crystal, symmetry, system, theory, remark, theoretical band gap [eV]
NiAuSn₆, R-3, "(10-10) face, 9.2 Å film", HSE, -, 0.00
Na₂ZnSiSe₄, I-4, "(100) face, 6.7 Å film", HISS, -, 3.55
Ti₄TaRu₅, P4/mmm, "(110) face, 6.5 Å film", AM05, -, 0.00
TaNb₂, I4/mmm, -, HSE, -, 0.00
Hf5N4, I4/m, "(100) surface, 10.6 Å film", r²SCAN, -, 0.00
vacancy-ordered double perovskite potassium hexachlorotitanate, -, "(111) face, 11.2 Å film", HISS, -, 4.23
U₂O₂Te, I4/mmm, -, PBEsol+U, doubtful, 0.00
LaYAlGa, I-4m2, -, HSEsol, -, 0.00